## triclinic Y6NiBr10(010) surface [P-1, No. 2], 8.1 Å slab
DFT (LDA) results
ionization potential: 4.37 eV

## Cu2SnCl6, ultrathin sheet
HSE12s results
ionization potential: 7.40 eV

## orthorhombic RhAsS(010) surface [Pca21, No. 29], 11.5 Å slab
DFT (LDA) results
ionization potential: 5.13 eV

## Sc2In3GaN6 [C2/m], (100) surface, 14.4 Å film
HISS+SOC results
ionization potential: 4.34 eV

## monoclinic YScTe3(010) surface [P21/m, No. 11], 8.4 Å slab
DFT (PBEsol) results
ionization potential: 5.57 eV

## monoclinic MgBrAt [C2/m, No. 12], ultrathin sheet, 1-layer-thick film
r2SCAN+D3(BJ) results
ionization potential: 6.02 eV

## trigonal Pb2SnS2Te(11-20) surface [P-3m1, No. 164], 8.5 Å slab
SG4 results
ionization potential: 4.28 eV

## Pb3CdSSe3 [Imm2], sheet, 1 layer
r2SCAN+rVV10 results
remark: doubtful
ionization potential: 4.73 eV

## tetragonal Sr4PbS5(100) surface [I4/mmm, No. 139], 6.3 Å slab
HISS results
ionization potential: 4.23 eV

## tetragonal Cs2ZnSnTe4(100) surface [I-42m, No. 121], 4.5 Å slab
hybrid DFT (HSE06) results
ionization potential: 5.56 eV

## orthorhombic Sr2HfTe4(010) surface [Pbam, No. 55], 13.1 Å slab
TASK results
ionization potential: 4.60 eV

## InS, Ga substituting for In in a sheet, 1 in 18
hybrid DFT (HSE06) results
ionization potential: 6.76 eV